DFT results

Ag2HgGeSeS3 (Pc), wavelength: 940, thickness: 600, diameter: 5, bias: 1.2, gap: HSE06, bands: hse06 by a photodiode's simulation (drift-diffusion, with HSE06's gap and carriers and r2SCAN+rVV10's spectrum) → quantum efficiency under 940 nm illumination 0.00 %, η × f_3dB 0.00 GHz
CuHg2AlS4 (I-42m), wavelength: 940, thickness: 600, diameter: 5, bias: 1.2, gap: HSE06, bands: hse06 by a photodiode's simulation (drift-diffusion, with HSE06's gap and carriers and r2SCAN's spectrum) → quantum efficiency under 940 nm illumination 0.00 %, η × f_3dB 0.00 GHz